According to DFT-HSE06, beta-MoB (+1% (010) biaxial strain) (remark: without LO-TO splitting) has a highest Γ-point phonon frequency of 661 cm-1.
According to SCAN, MgYZr₂C (P4/mmm) has a computed energy gap of 0.00 eV.